Within r2SCAN, intermetallic ScTiZn$_6$ (P$\bar{6}$m2) is found to have a width of hyperbolic range of 0.00 eV and a mean interband ε2 from 800 to 2500 nm of 45.